DFT results

Formula  Space group  Method  Result
SrRhAg  Imma, no. 74  r2SCAN meta-GGA  field gradient Vzz (Sr) -0.70 ×10²¹ V/m²; field gradient's asymmetry (Sr) 0.96; quadrupole coupling size (Sr) 5.19 MHz; highest NQR line (Sr) 0.797 MHz; field gradient Vzz (Rh) -5.33 ×10²¹ V/m²; field gradient's asymmetry (Rh) 0.07
PdCr2Ta4Se12  C2/m, no. 12  r²SCAN+rVV10  magnetisation 0.17 T; spin polarisation at Fermi level -77 %
Sr2GdMoO6  P21/c, no. 14  r²SCAN+U  distance to the next valence band of its spin 0.00 eV
Sc2HfCu3  Cmmm  r2SCAN meta-GGA  width of hyperbolic range 0.00 eV; mean interband ε2 from 800 to 2500 nm 28